First-principles data

crystal	space group	case	theory	vacuum work function [eV]
CoZrMg	Cmcm, #63	(110) surface, 12.4-Å-thick slab	r2SCAN	2.79
Ag4Pt7	C2/m, #12	(001) surface, 20.1-Å-thick slab	SG4	5.38